First-principles data

orthorhombic Ti3Sn7O20 in Cmmm, free holes by HSE06 + spin-orbit coupling => thermopower S with 1e+18 carriers/cm³ at 600 K 638 μV/K, thermopower S with 1e+19 carriers/cm³ at 600 K 440 μV/K, thermopower S with 1e+20 carriers/cm³ at 600 K 248 μV/K, thermopower S with 1e+21 carriers/cm³ at 600 K 93 μV/K
quartz-type BPO4 in P3121, at 600 K by r²SCAN => third- to second-order force ratio F3/F2 in percent at classical thermal displacements 17, % of heat-carrying phonon scattering from 4ph processes 21, percentage of lattice thermal conductivity from wave-like tunnelling 14
Sr3In2As4 in Pnnm, at 300 K by r2SCAN+rVV10 => phononic part of the thermal conductivity for heat flow along the crystallographic a axis 1.5 W/(m·K), phonon thermal conductivity along b 1.6 W/(m·K), κL along c 3.4 W/(m·K)
diopside (CaMgSi2O6) in C2/c, at 300 K by r²SCAN => phononic part of the thermal conductivity for heat flow along the crystallographic a axis 6.8 W/(m·K), phonon thermal conductivity along b 5.8 W/(m·K), κL along c 10 W/(m·K); vs expt.: thermal conductivity 4.95 W/(m K) (diopside, 298 K), thermal conductivity 5.02 W/(m K) (diopside)
NiMnF6 in R-3, Ni 2p3/2 core level by HSE => binding energy relative to the valence band maximum 851.87 eV
orthorhombic Ba2YInO5 in Cmc21, negative charge carriers (e⁻) by HSE06 + spin-orbit coupling => maximum S²σ/τ at 300 K 2.6 ×10¹⁰ W/(m K² s), maximum S²σ/τ at 600 K 7.2 ×10¹⁰ W/(m K² s), maximum S²σ/τ at 900 K 13 ×10¹⁰ W/(m K² s)
tetragonal Cu2InBSe4 in I-4, free holes by HSE06 + spin-orbit coupling => thermopower S with 1e+18 carriers/cm³ at 600 K 658 μV/K, thermopower S with 1e+19 carriers/cm³ at 600 K 461 μV/K, thermopower S with 1e+20 carriers/cm³ at 600 K 273 μV/K, thermopower S with 1e+21 carriers/cm³ at 600 K 130 μV/K
rhombohedral GST124 in R3m, negative charge carriers (e⁻) by r2SCAN + spin-orbit coupling (remark: The undoped crystal's own electrons and holes change the coefficient by 10 μV/K or more up to 10¹⁹ per cm³ at 300 K, up to 10²⁰ at 600 K and up to 10²⁰ at 900 K, and the second set's often at heavier doping and lower temperature too. Those values, of which some even have their sign reversed, hang on the overlap, and on giving electrons and holes the same relaxation time. r2SCAN can close a real gap. HSE06 gives these bands no gap) => thermopower S with 1e+18 carriers/cm³ at 900 K 24 μV/K, thermopower S with 1e+19 carriers/cm³ at 900 K 14 μV/K, thermopower S with 1e+20 carriers/cm³ at 900 K -83 μV/K, thermopower S with 1e+21 carriers/cm³ at 900 K -121 μV/K
monoclinic Ba2BiTaO6, free holes by HSE06 + spin-orbit coupling => thermopower S with 1e+18 carriers/cm³ at 900 K 653 μV/K, thermopower S with 1e+19 carriers/cm³ at 900 K 455 μV/K, thermopower S with 1e+20 carriers/cm³ at 900 K 264 μV/K, thermopower S with 1e+21 carriers/cm³ at 900 K 110 μV/K
trigonal SrCd2P2 in P-3m1, at T = 300 K by r²SCAN => κL 4.1 W/(m·K), isotopically pure lattice thermal conductivity 4.2 W/(m·K), κL at 100 nm grain size 2.6 W/(m·K), lattice contribution to the thermal diffusivity 2.5 mm²/s, isochoric heat capacity per unit volume 1.63 MJ/(m³ K), heat-capacity-weighted anharmonic phonon linewidth as a percentage of frequency 1.8
orthorhombic IrGe in Pnma, at T = 600 K by r²SCAN => median mean free path of heat-carrying phonons 13 nm, median group velocity vg of the heat carriers 2.2 km s⁻¹, median relaxation time τ of the heat carriers 5.3 ps
trigonal Sr3Ga3Ge2SbO14 in P321, at T = 300 K by r²SCAN => third- to second-order force ratio F3/F2 in percent at classical thermal displacements 16, % of heat-carrying phonon scattering from 4ph processes 17, percentage of lattice thermal conductivity from wave-like tunnelling 26
monoclinic GeTa2O6 in Cc by r²SCAN => root-mean-square displacement of oxygen atoms along a at 298 K 0.080 Å, b-axis RMS displacement of O at 298 K 0.084 Å, square root of the c-axis mean-square displacement (MSD) of O at 298 K 0.079 Å
bütschliite K2Ca(CO3)2 by r²SCAN => slope of the VB edge energy vs. temperature at T = 300 K in a fixed cell 0.50 meV/K, zero-point shift ΔE_VBM without lattice expansion 359 meV, fixed-lattice ΔE_VBM(300 K) 441 meV
zinc-blende gallium nitride in F-43m, free holes by r2SCAN + spin-orbit coupling => thermopower S with 1e+18 carriers/cm³ at 600 K 719 μV/K, thermopower S with 1e+19 carriers/cm³ at 600 K 520 μV/K, thermopower S with 1e+20 carriers/cm³ at 600 K 324 μV/K, thermopower S with 1e+21 carriers/cm³ at 600 K 143 μV/K
monoclinic Na2Tm2B2TeO10 in P21/c, at T = 600 K by r²SCAN => cutoff frequency for 50% of the phonon heat transport in 100 nm grains 64 cm-1, cutoff frequency for 90% of the phonon heat transport in 100 nm grains 394 cm-1
monoclinic lithium guanidinate in P21/c by r2SCAN+rVV10 => dω_max/dP 8.6 cm-1/GPa, mode Grüneisen parameter γ(ω_max) 0.08, minimum mode Grüneisen parameter for frequencies at or above 50 cm-1 -0.21, B0 33 GPa
Li6CoCl8 Suzuki phase by r2SCAN+U and HSE06 => high-frequency dielectric constant ε∞ 2.91, ε_ion 7.37, optical index n 1.71, double refraction 0.000, reflectance R (hν < Eg) 0.068, electronic contribution to the polarizability 24.8 Å³ per formula unit
half-Heusler HfPtSn by r²SCAN => total (electronic + ionic) dielectric constant 19
monoclinic MnCrVS4 in Cm by r²SCAN => vibrational free energy at 50 K 43 meV atom⁻¹, vibrational free energy at 100 K 41 meV atom⁻¹, vibrational free energy at 200 K 29 meV atom⁻¹, vibrational free energy at 298 K 8 meV atom⁻¹, vibrational free energy at 600 K -100 meV atom⁻¹, vibrational free energy at 1000 K -301 meV atom⁻¹
tetragonal CaLa2S2F4 in I4/mmm, at T = 600 K by r²SCAN => third- to second-order force ratio F3/F2 in percent at classical thermal displacements 22, % of heat-carrying phonon scattering from 4ph processes 12, percentage of lattice thermal conductivity from wave-like tunnelling 20
cubic Al8SbAs7 in F-43m by r²SCAN => vibrational free energy at 50 K 43 meV atom⁻¹, vibrational free energy at 100 K 40 meV atom⁻¹, vibrational free energy at 200 K 26 meV atom⁻¹, vibrational free energy at 298 K 2 meV atom⁻¹, vibrational free energy at 600 K -112 meV atom⁻¹, vibrational free energy at 1000 K -321 meV atom⁻¹
Ag2SiSe3 in Cc by r2SCAN and r2SCAN+rVV10 (remark: signs depend on the cell's orientation) => electro-optical coefficient r11 5.48 pm/V, electro-optical coefficient r21 -2.70 pm/V, electro-optical coefficient r62 -2.35 pm/V, electro-optical coefficient r23 1.75 pm/V, electro-optical coefficient r42 1.54 pm/V, electro-optical coefficient r31 -1.22 pm/V
tetragonal Cu2InAlSe4 in I-42m by r²SCAN => strongest infrared line wavenumber 328 cm-1, maximum IR mode intensity 697 km/mol, total IR intensity 1502 km/mol, maximum polar-mode LO frequency ωLO 378 cm-1
triclinic BaCa3Si10O6N12 in P1, free holes by r2SCAN + spin-orbit coupling => maximum S²σ/τ at 300 K 5.9 ×10¹⁰ W/(m K² s), maximum S²σ/τ at 600 K 9.9 ×10¹⁰ W/(m K² s), maximum S²σ/τ at 900 K 12 ×10¹⁰ W/(m K² s)
monoclinic zirconium triselenide in P21/m, free holes by PBEsol on HSE06 bands + spin-orbit coupling => highest phonon energy ħω_max 39 meV
tetragonal Ba2CrMoO6 in I4/mmm by r2SCAN+U (remark: without LO-TO splitting) => maximum zone-center phonon frequency (no LO-TO splitting) 759 cm-1
orthorhombic magnesium orthostannate in Pbam by r²SCAN => root-mean-square displacement of magnesium atoms along a at 298 K 0.064 Å, b-axis RMS displacement of Mg at 298 K 0.080 Å, square root of the c-axis mean-square displacement (MSD) of Mg at 298 K 0.082 Å, root-mean-square displacement of tin atoms along a at 298 K 0.062 Å, b-axis RMS displacement of Sn at 298 K 0.052 Å, square root of the c-axis mean-square displacement (MSD) of Sn at 298 K 0.049 Å
triclinic C16H12Ag2N8 in P-1 by r2SCAN+rVV10 and r2SCAN => strongest infrared line wavenumber 2229 cm-1, maximum IR mode intensity 1614 km/mol, total IR intensity 4528 km/mol, maximum polar-mode LO frequency ωLO 3119 cm-1
kieserite-type CoSeO4·H2O by r2SCAN+U => formation energy -1.1 eV atom⁻¹
orthorhombic lithium zinc germanate in Pmn21 by r²SCAN => E_above_hull 0.0 meV atom⁻¹, crystal binding energy relative to isolated atoms 4.53 eV atom⁻¹, mass density 4.19 g/cc
monoclinic CaGa4 in C2/m by r²SCAN => electron-phonon coupling parameter λep 0.37, partial λ of the lowest three phonon branches relative to λ_tot 45 %, Tc 0.00 K, anisotropic Tc 0.12 K, phonon-enhanced Sommerfeld coefficient 2.4 mJ/(K² mol of formula units), N(EF) for both spins 0.15 per eV per atom